Computed values

Compound  Space group  System  Functional  Remark  Result
AlN (0001) face with adsorbed fluorine (F/top-layer Al atomic ratio = 0.75)  -  surface F atom (bonded to Al, and to Si of the adsorbate; 0.1 Å above the adsorbate-free surface's top heavy atom) beside reacted SiMe3Cl (split into C3H9Si (on F) and Cl (on Al)), θ = 1.00 nm⁻²  r2SCAN ΔSCF on r2SCAN+rVV10 geometries  its lab check passed, but had no case like this; the slab has an unscreened polarization field; the slab's own field lowers the top's lines by roughly 0.55 eV against the substrate's; other products may be lower  core-level F 1s binding energy (from the vacuum level of the adsorbate-free surface, calibrated to one measured line) 693.22 eV
α-cristobalite SiO2(101) with 4.9 single silanols per nm²  -  band of the bend of OH bonded to Si (mixed with the antisymmetric Al-O stretch of OH bonded to Al; the lower in wavenumber of 2 such; one mode per cell) at the reacting site before the step Al-O-H* + Hf(NMe2)4 → Al-O-Hf(NMe2)3* + HNMe2 (earlier: AlMe3 monomer binds at O-H and loses Me as CH4, then H2O replaces the grafted group's Me with OH, releasing CH4 (twice)), 1.6 nm² cell  GGA-PBEsol  not checked against measurements; less sure, as it couples to atoms that were held  infrared intensity (per cell, field normal to the surface) 3.4 km/mol
HfF4(100) surface with one added formula unit of HfF4  -  reaction HfH* + F* + SiH4(g) → HfH2* + SiH3F(g) at the added Hf atom (originally bonded to 6 F), simulation cell with a 1.52 nm² cross-section parallel to the surface  ωB97M-V//r2SCAN+rVV10  not checked against measurements  reaction energy of the ligand's uptake 0.98 eV
InAl3P4  P-43m  Mo on Al's site, an ordered alloy  r²SCAN  this charge state isn't settled  distance from the Mo atom to its nearest neighbour, P (charge 0) 2.43 Å; displacement of the Mo atom from the lattice site (charge 0) 0.01 Å; distance from the Mo atom to its nearest neighbour, P (charge -1) 2.37 Å; displacement of the Mo atom from the lattice site (charge -1) 0.00 Å
interstitial O near the interface of SiO2 on 4H-SiC(1-100)  -  5.5 Å into the 4H-SiC from interface 2, bonded to 1 C + 1 Si at charge 0, bonded to 4 Si at charge -2  TASK  one site in one model; one charge is only metastable; the same calculation in HSE06 missed its lab check  transition level above valence band of 4H-SiC (0/-1) 3.27 eV
tantalum silicide (TaSi2)  P6222, No. 180  C_i diffusion, highest saddle point on the [001] migration path, C adjacent to 1 Si and 1 Ta  r²SCAN  rough, from a coarse k-mesh  relaxation volume 9.7 Å³
native O atom near the interface of HfO2 on Si(001)  -  0.1 Å into the amorphous HfO2 from interface 2, the lower (001) face of Si against HfO2, total charge +1, reaction: H in a bond of the channel → H on the interface's O  HISS  one path at one site in one model; an end point may not be fully relaxed; the path dips below its end; not checked against measurements  reaction energy (final less initial state) 0.47 eV
Si0.5Ge0.5(100), with OH on each dimer's Si and H on its Ge, on alternate sides of the row  -  band of the O-H stretch of weakly hydrogen-bonded OH bonded to Si (2 modes per cell) at the reacting site after the step O-H* + SiMe3(NMe2) → O-SiMe3* + HNMe2, 1.2 nm² cell  GGA-PBEsol  one random arrangement of the alloy; the product may have lower forms  harmonic wavenumber (intensity-weighted mean) 3604 cm-1
amorphous ternary oxide containing indium and zinc in a mole ratio of 2 to 1  -  interstitial H (charge 0; as H on metal; nearest metals Zn at 1.7 Å, In at 2.3 Å, Zn at 2.4 Å, Zn at 2.6 Å and In at 3.2 Å)  HSE06  not checked against measurements; a learned potential made the glass; the structure isn't a minimum in HSE06  energy relative to the mean of the two neighbouring charge states (positive if this form is never stable, counting only the hydride at -1) 2.25 eV
hydroxylated monoclinic HfO2(-111) surface with terminal and bridging OH densities of 2.3 and 2.3 nm⁻², respectively  -  reaction O-H* + Fe(iPr-amd)2 → O-Fe(iPr-amd)* + HiPr-amd (first ligand exchange; iPr-amd = N,N'-diisopropylacetamidinato), cell cross-section 1.31 nm² parallel to the surface  rev-vdW-DF2//r2SCAN+rVV10  not checked against measurements  adsorption energy before reaction (negative if bound) -1.27 eV; reaction energy (from the separated reactants to the separated products) -0.78 eV; reaction energy (from the separated reactants to the separated products, at the best site found) -0.89 eV; reaction energy (from the separated reactants to the adsorbed products, before desorption) -1.67 eV; desorption energy of the gaseous product 0.89 eV
amorphous ternary oxide containing indium and gallium in a mole ratio of 1 to 1  -  O atom (bonded to 2 In and 1 Ga; 3.61 Å from the defect) at interstitial H (charge +1; as a hydroxyl; nearest metals In at 2.5 Å, In at 2.6 Å, In at 2.7 Å, Ga at 2.8 Å and Ga at 2.8 Å)  r²SCAN  not checked against measurements; a learned potential made the glass; includes a lasting rearrangement of the glass; without the cell's charged background, about 0.2 eV higher per unit of positive charge; with the core hole its sign may differ  initial-state O 1s binding-energy shift (relative to its element's mean in the defect-free film) -0.01 eV; initial-state O 1s binding-energy shift (relative to the same atom without the defect) 0.17 eV
solid Y(bipy)(hfac)3  -  hypothetical molecular solid isotypic with the dysprosium analogue, ordered approximant of a disordered crystal, P21/c, Z(primitive) = 8  r2SCAN+rVV10//rev-vdW-DF2  the same calculation in rev-vdW-DF2 missed its lab check on differences between like compounds  static sublimation energy (no vibrations) 196.3 kJ/mol; sublimation enthalpy at 298 K (estimated as the static energy minus 2RT) 191.3 kJ/mol
BCl2(NiPr2) → BCl2 + NiPr2 (gas phase)  -  -  B2GP-PLYP-D3(BJ)//ωB97X-D3(BJ)  not checked against measurements  bond dissociation energy at 0 K 5.21 eV
V_N–F complex near the pseudomorphic Al0.25Ga0.75N/GaN(0001) interface  -  1.6 Å into the Al0.25Ga0.75N from interface 2, the N face, (000-1), of GaN against Al0.25Ga0.75N  TASK  one site in one model; the same calculation in HSE06 missed its lab check  transition level above valence band of GaN (+2/0) 2.32 eV
zinc-blende GaAs  -  complex formed by an As-on-Ga antisite and a B-for-Ga substitution, charge state 0, Cs symmetry  RPBE at r2SCAN's lattice  -  mean distance from B to 4 As neighbours (for the defect's B, 64-site cell, one k-point) 2.133 Å
gas-phase insertion ScCp2Cl + SiCl2 → Sc(SiCl3)Cp2  -  -  collision-limit rate theory on ωB97M-V//ωB97X-D3(BJ)  this method missed its lab check on rates; no saddle was found, and the real rate may be far lower; may be far slower at low pressure; the bond is only partly broken in the product  log10 of an upper bound on the rate constant in cm³ molecule⁻¹ s⁻¹ (100 °C, high-pressure limit) -9.6; log10 of an upper bound on the rate constant in cm³ molecule⁻¹ s⁻¹ (200 °C, high-pressure limit) -9.5; log10 of an upper bound on the rate constant in cm³ molecule⁻¹ s⁻¹ (300 °C, high-pressure limit) -9.5; log10 of an upper bound on the rate constant in cm³ molecule⁻¹ s⁻¹ (400 °C, high-pressure limit) -9.5